{"compound": "reaction Mo(C2H4)Cp2Cl* → MoCp2Cl* + C2H4* on Mo(110)", "method": "r2SCAN+rVV10//rev-vdW-DF2", "remark": "the same calculation in rev-vdW-DF2 missed its lab check", "E_TS − E_IS, with the adsorbed reactant as initial state [eV]": 0.60}
{"compound": "O_i in low-density a-InGaZnO4 (ρ = 4.75 g/cm³)", "system": "at a site where it rests at charge 0 as a peroxide ion, with O bonded to Ga at 1.84 Å, and O bonded to Zn at 1.90 Å, In at 2.18 Å, Fermi level at the conduction band minimum, against ½O2", "method": "DD-PBE0", "remark": "a learned potential made the glass; not checked against measurements, and a related check on crystals missed; one site in one model", "charged-state formation energy (q = 0) [eV]": 0.66, "charged-state formation energy (q = -2) [eV]": -2.38}